Zr2VWSe8, sheet, +3.6% biaxial strain in its plane | DFT (PBEsol) (remark: not the ground state) | average nearest-neighbour interatomic distance: 2.574 angstrom | out-of-plane distance between the outermost atoms: 3.204 angstrom | shortest bond length from V to its first coordination sphere: 2.542 angstrom | longest V–neighbour distance in the first coordination sphere: 2.558 angstrom
ZrPtSe3Te, ultrathin sheet, biaxial strain ε∥ = -1% | DFT (PBEsol) | average nearest-neighbour interatomic distance: 2.565 angstrom | out-of-plane distance between the outermost atoms: 3.542 angstrom | shortest bond length from Pt to its first coordination sphere: 2.514 angstrom | longest Pt–neighbour distance in the first coordination sphere: 2.672 angstrom
GaTe, ultrathin sheet | DFT (PBEsol) | average nearest-neighbour interatomic distance: 2.544 angstrom | out-of-plane distance between the outermost atoms: 4.970 angstrom | a-axis lattice constant: 4.052 angstrom | mean bond length between the Te site and its 3 nearest neighbours: 2.663 angstrom
HfSn3S8, sheet, +2% biaxial strain in its plane | DFT (PBEsol) | average nearest-neighbour interatomic distance: 2.573 angstrom | out-of-plane distance between the outermost atoms: 2.886 angstrom | shortest bond length from Hf to its first coordination sphere: 2.568 angstrom | longest Hf–neighbour distance in the first coordination sphere: 2.568 angstrom
coesite (SiO2) (No. 15), (001) biaxial strain, ε∥ = -4.5%, ε⊥ = 0 | DFT (PBEsol) | average nearest-neighbour interatomic distance: 1.599 angstrom | shortest bond length from O to its first coordination sphere: 1.572 angstrom | longest O–neighbour distance in the first coordination sphere: 1.618 angstrom
Ca2TeO5 (C2/c), on the lattice of Pb2TeO5 | DFT (PBEsol) | average nearest-neighbour interatomic distance: 2.053 angstrom | mean bond length between the Ca site and its 7 nearest neighbours: 2.581 angstrom
CoPdNi2Ge4 (No. 6), (001) biaxial strain, ε∥ = -3.6%, ε⊥ = 0 | DFT (PBEsol) | average nearest-neighbour interatomic distance: 2.304 angstrom | shortest bond length from Ge to its first coordination sphere: 2.232 angstrom | longest Ge–neighbour distance in the first coordination sphere: 2.652 angstrom
ordered W0.25Mo0.75S0.25Se1.75, ultrathin sheet, biaxial strain ε∥ = -1% | r2SCAN meta-GGA | average nearest-neighbour interatomic distance: 2.492 angstrom | out-of-plane distance between the outermost atoms: 3.425 angstrom | shortest bond length from Se to its first coordination sphere: 2.520 angstrom | longest Se–neighbour distance in the first coordination sphere: 2.538 angstrom
GeWO5 (Pm), on the lattice of SnWO5 | DFT (PBEsol) | average nearest-neighbour interatomic distance: 1.841 angstrom | mean bond length between the Ge site and its 5 nearest neighbours: 1.999 angstrom
ordered BaZr0.5Ti0.5O3 (No. 123), +1.6% strain along the [001] axis, no transverse cell relaxation | DFT (PBE) | average nearest-neighbour interatomic distance: 2.213 angstrom | shortest bond length from Ba to its first coordination sphere: 2.911 angstrom | longest Ba–neighbour distance in the first coordination sphere: 2.949 angstrom
luzonite Al0.25Ga0.75As | DFT (PBEsol) | average nearest-neighbour interatomic distance: 2.460 angstrom | a-axis lattice constant: 5.689 angstrom | mean bond length between the Ga site and its 4 nearest neighbours: 2.465 angstrom
ordered Zr0.5Ti0.5N (No. 65), (010) biaxial strain, ε∥ = +1%, ε⊥ = 0 | r2SCAN meta-GGA | average nearest-neighbour interatomic distance: 2.178 angstrom | shortest bond length from Ti to its first coordination sphere: 2.123 angstrom | longest Ti–neighbour distance in the first coordination sphere: 2.257 angstrom